Computed values

Task: estimate the r2SCAN-D4//ωB97X-D3(BJ) result for gaseous TiCpF2 (name: (cyclopentadienyl)difluorotitanium) (remark: not checked against measurements).
Answer: first vertical ionization energy 7.62 eV, ionization energy (adiabatic) 7.52 eV and electron affinity (vertical) 0.26 eV

Task: estimate the r2SCAN+rVV10 result for the removal of one surface atom as H2O(g) on InGaZnO4 (amorphous, initially bare) after HCl adsorption to a surface coverage of 6.0 per square nanometer (1.16 nm² cell) (remark: not checked against measurements; a rebuilt layer, which a real surface needn't reach; an upper bound; one patch of a glass that a learned potential made).
Answer: lowest-energy removal cost among the sites examined, any ligands taken off the surface 1.16 eV

Task: estimate the ωB97M-V/SMD//B3LYP-D4 result for the breaking of the Ge-O bond in a cluster model of SiGe oxide, Ge(OH)2F-OSiH3, on reaction with HCl in the aqueous phase (3 further explicit waters, etchant at 1 mol/L, its parts already together, associative path) (remark: this method missed its lab check).
Answer: electronic part (gas phase) of the Gibbs activation barrier at 25 °C -107.9 kJ/mol, solvation part of ΔG_act (continuum model, T = 25 °C) 70.6 kJ/mol, ZPE correction to the activation free energy at 25 °C 10.3 kJ/mol, thermal enthalpy component of the free energy barrier at 25 °C 0.9 kJ/mol and −TΔS contribution to ΔG‡ at 25 °C 52.7 kJ/mol

Task: estimate the PBEsol result for zincblende AlN with 8.33% La cation substitution (stress-free, one quasi-random Al44La4N48 cell) (remark: not checked against measurements).
Answer: relative energy (wurtzite phase = 0) 14.9 meV per formula unit

Q: What does ωB97M-V/SMD//B3LYP-D4 give for HF2⁻ attack on SiH2(SiH3)–Br (molecular model of silicon after a halogen etch) in water with rupture of the Si–Br bond (3 further explicit waters, etchant at 1 mol/L, associative path) (remark: this method missed its lab check)?
A: The electronic energy of the reactant complex relative to the isolated reactants is -19.3 kJ/mol, the electronic energy of the intermediate adduct with respect to the isolated reactants is -87.9 kJ/mol, the electronic energy of the second transition state relative to the separated reactants (Si-O forms and Si-Br breaks) is -67.5 kJ/mol and the electronic energy ΔE of the product complex referenced to the free reactants is -98.9 kJ/mol.

Task: estimate the PBEsol + Boltzmann transport with a constant relaxation time result for Pt2Al3 (space group P-3m1) (r2SCAN structure) (remark: the same calculation in r2SCAN missed its lab check on Hall coefficients for a constant mean free path).
Answer: low-field Hall coefficient R_0 for H ∥ a at T = 295 K 4.56 ×10⁻¹⁰ m³/C, R_H (ordinary, B → 0, B ∥ c, T = 295 K, negative if electron-like) 4.77 ×10⁻¹⁰ m³/C and orientation-averaged normal Hall coefficient at 295 K (low field, negative for n-type conduction) 4.63 ×10⁻¹⁰ m³/C

Task: estimate the TASK on r2SCAN+rVV10 geometries result for a capacitor stack at 0 V (film: wurtzite Al0.67Sc0.33N (0001), both electrodes: W-terminated WN (0001)) (8 cation planes thick, ordered alloy with zigzag chains of the rarer cation, NiAs-type WN strained to fit the film, abrupt single-domain model) (remark: the same calculation in r2SCAN+rVV10 missed its lab check; includes any change in the interface's bonding).
Answer: change in electron barrier height on polarisation reversal (pointing away from the electrode minus towards it) -1.04 eV

Task: estimate the DD-r2SCAN result for a Hf vacancy in m-hafnia (net spin 0 μB at charge -2 and 1 μB at charge -3, in a metastable form at charge -2) (remark: one charge is never the lowest (negative U); a lower electronic state was found; one vibration describes it poorly; such barriers missed their lab check, and real ones can be far lower).
Answer: classical electron-capture energy barrier from the crossing of the configuration-coordinate curves, initial charge -2 0.00 eV and Marcus barrier for conduction-band electron capture by the -2 charge state 0.08 eV